{"formula": "c-boron nitride", "case": "pair made of a C dopant on a B site and a S dopant on a N site, charge +1, spin 1/2, about C3v symmetry, nucleus: N with 4 B at 1.54 to 1.56 Å, 3.68 Å from the atom with the most spin, mean of 3 alike", "xc": "HSE", "¹⁴N isotropic hyperfine coupling constant [MHz]": 5.21, "¹⁴N dipolar HFCC A_dip (A∥ = A_iso + 2A_dip) [MHz]": 0.26, "CQ(¹⁴N) [MHz]": -0.14, "asymmetry parameter of the electric-field-gradient (EFG) tensor": 0.76, "spin-up minus spin-down electron count in the atom's Voronoi cell [electrons]": 0.005, "s-projected spin magnetization within the atom's PAW sphere [electrons]": 0.002}